{"compound": "cubic BN", "space_group": "F-43m", "system": "chromium on the boron site, charge -2, spin 5/2, about Td symmetry, nucleus: N with 4 B at 1.56 to 1.57 Å, 4.69 Å from the atom with the most spin, mean of 4 alike", "method": "DFT-HSE06", "a_iso(¹⁴N) [MHz]": 0.65, "nitrogen-14 anisotropic hyperfine parameter (A∥ − a)/2 [MHz]": 0.04, "¹⁴N NQCC [MHz]": 0.06, "atomic spin population (Voronoi partitioning) [electrons]": 0.001, "atomic s spin population ρs (PAW sphere) [electrons]": 0.001}
{"compound": "amorphous multicomponent oxide with In, Ga and Zn cations in a mole ratio of 3:2:1", "system": "O atom (bonded to 1 In, 1 Ga and 1 Zn; 3.67 Å from the defect) at an O vacancy holding one H (charge +1; as H on metal; the missing O was bonded to 1 In, 1 Ga and 1 Zn; nearest metals Ga at 1.8 Å, Zn at 1.9 Å, In at 2.3 Å, Ga at 3.2 Å and Ga at 3.5 Å)", "method": "DFT-r2SCAN", "remark": "such values missed their lab check; a learned potential made the glass", "oxygen-17 quadrupolar coupling C_Q [MHz]": 5.23, "EFG asymmetry parameter η": 0.59}
{"compound": "gaseous Zn(SMe)2", "system": "name: bis(methanethiolato)zinc", "method": "binary-encounter-Bethe (BEB) theory on G0W0 levels//ωB97X-D3(BJ)", "remark": "not checked against measurements", "electron collisional ionisation rate coefficient in a Maxwellian plasma with kT_e = 2 eV [m³/s]": 7.7e-16, "electron collisional ionisation rate coefficient in a Maxwellian plasma with kT_e = 3 eV [m³/s]": 5.3e-15, "electron collisional ionisation rate coefficient in a Maxwellian plasma with kT_e = 5 eV [m³/s]": 3e-14, "electron collisional ionisation rate coefficient in a Maxwellian plasma with kT_e = 10 eV [m³/s]": 1.4e-13}
{"compound": "clean Rh(111)", "system": "band of the Si-H stretch of SiH bonded to three Rh (one mode per cell) at the reacting site before the step SiH3* → SiH2* + H* (earlier: SiH4 dissociates at its bond to H), simulation cell of 1.0 nm²", "method": "DFT-PBEsol", "remark": "such values missed their lab check in r2SCAN+rVV10; two H had left the Si atom beforehand, which the equation doesn't show", "vibrational frequency in the harmonic approximation [cm^-1]": 2100}
{"compound": "hexagonal Hf", "space_group": "P6_3/mmc", "system": "palladium substitutional", "method": "DFT-r2SCAN", "remark": "not checked against measurements", "heat of solution of Pd from bulk palladium [eV]": -0.46}
{"compound": "tetragonal Mo2N", "space_group": "I4_1/amd", "system": "magnesium interstitial", "method": "PBEsol on r2SCAN geometries", "remark": "not checked against measurements; the host's order may not be its lowest; the perfect host can distort, which makes this less sure", "heat of solution of Mg from bulk magnesium [eV]": 5.90}
{"compound": "Pca2₁ ZrO2 with 3.12% Zn on cation sites, compensated by vacancies on 1.56% of O sites", "system": "uniform switching with polar-spacer interchange, (111) film, ε_biax = +2%, one quasirandom Zr31ZnO63 cell", "method": "DFT-r2SCAN", "remark": "the same calculation in r2SCAN+rVV10 missed its lab check; real films switch at far lower fields", "intrinsic coercive field from the maximum slope of the switching path, forward [MV/cm]": 5.5, "ideal coercive field from the steepest point of the switching energy profile, backward [MV/cm]": 4.6}
{"compound": "chemisorbed B on ferromagnetic Ni(100)", "system": "1.8 × 10¹⁴ B atoms/cm², lowest-energy position", "method": "rev-vdW-DF2", "remark": "this method missed its lab check on pure metals", "B adsorbate formation energy relative to BH3(g) less 3/2 H2(g) (negative means exothermic) [eV]": -1.78}
{"compound": "cubic GaAs", "system": "palladium on the gallium site, charge 0, spin 3/2, about Td symmetry, nucleus: Ga with 4 As at 2.45 Å, 6.92 Å from the atom with the most spin, mean of 12 alike", "method": "r2SCAN on HSE06 geometries", "remark": "the ground state is unsure; the isotropic part lacks core polarization; in a test radical the isotropic part was over 25% off the all-electron value", "isotropic hyperfine parameter a(⁶⁹Ga) [MHz]": 0.88, "Ga-69 dipolar hyperfine constant A_dip (A∥ = A_iso + 2A_dip) [MHz]": 0.19}
{"compound": "the gas-phase oxidative addition Pt(CH3)2(CO) + HBr → PtH(CH3)2Br(CO)", "method": "ωB97X-D3(BJ)", "remark": "a species has a lower, rearranged form", "Hirshfeld charge on Pt in the product [e]": 0.39}
{"compound": "orthorhombic ZrSi2", "space_group": "Cmcm", "system": "freestanding (110) thin film (t = 0.84 nm), 14 atomic layers, symmetric Si termination, as-cut d12 = 0.37 Å to the subsurface Si layer", "method": "DFT-r2SCAN", "remark": "not checked against measurements", "formation energy per atom relative to the bulk compound at 0 K (chemical potential of excess atoms taken from silicon in the diamond structure) [eV per atom]": 0.437, "excess energy normalized by nominal surface area (T = 0 K, extra atoms referred to diamond-phase Si) [J/m^2]": 1.75}
{"compound": "B-Ta2O5", "system": "cobalt on the tantalum site", "method": "DFT-r2SCAN", "remark": "this charge state isn't settled", "r_min(Co–O), charge state q = +3 [Å]": 1.76, "Co dopant offset from the lattice site at q = +3 [Å]": 0.56, "r_min(Co–O), charge state q = -2 [Å]": 1.76, "Co dopant offset from the lattice site at q = -2 [Å]": 0.07, "r_min(Co–O), charge state q = -4 [Å]": 1.97, "Co dopant offset from the lattice site at q = -4 [Å]": 0.15}